First-principles data

Calculations on Lu2Se2S (space group Fddd) with r²SCAN+rVV10 yield a polar optical phonon (POP) emission time τ_em for hot electrons of 10.1 fs, a Fröhlich energy-loss rate per hot electron of 1.992 eV/ps, a hot-carrier effective mass for electrons of 0.398 mₑ, a polar LO-phonon emission time τ_em of hot holes of 8.2 fs, a hot-hole cooling rate due to polar phonons of 2.460 eV/ps and an effective mass of hot holes of 0.781 mₑ.

With r²SCAN, we obtain for CdHg2Te2Se (space group Cmc2_1) a mass per unit volume of 7.05 g/cm^3, a ΔE vs. competing phases of 37 meV/atom and a cohesive energy E_c of 1.86 eV atom⁻¹.

Calculations on Mn2La3S6Cl (space group P2_1) with r²SCAN yield a total magnetic moment per atom of 0.00 μB/atom.

With r²SCAN, we obtain for NbSiO4(100) (space group I4_1/amd) a surface formation energy of 0.85 J/m2.

With r²SCAN, we obtain for Sc2IrGe2 (space group C2/m) a ΔH_f of -0.95 eV atom⁻¹.

Calculations on Sc6GeS4 (space group Cmcm) with r²SCAN yield a modulus of elasticity in shear of 48 GPa and a modulus of elasticity in tension of 125 GPa.

With HSE06, we obtain for VCu3Se2S2 (space group Cmm2) a computed E_gap of 1.79 eV.

With r²SCAN+U, we obtain for VIrO5 (space group C2/c) a modulus of elasticity in shear of 47 GPa and a modulus of elasticity in tension of 114 GPa.

Calculations on Ga4Cr(411) (space group Im-3m) (spin-paired calculation) with r²SCAN yield a surface formation energy of 1.71 J/m2.

With r²SCAN, we obtain for Co3FeMn4 (space group Immm) a maximum local magnetic moment of 3.27 μB, a saturation magnetization of 0.00 T, a magnitude of the spin polarization at the Fermi level of 0.00 % and an energy of the lowest non-ferromagnetic order relative to the ferromagnetic state of -126 meV per magnetic atom.

Calculations on Sr3Si2As4 (space group C2/c) with HSE06, with r²SCAN's spin-orbit correction yield a computed cell absorber E_g of 1.47 eV.

With r²SCAN, we obtain for Zr4YO9 (space group P1) a modulus of elasticity in shear of 77 GPa and a modulus of elasticity in tension of 204 GPa.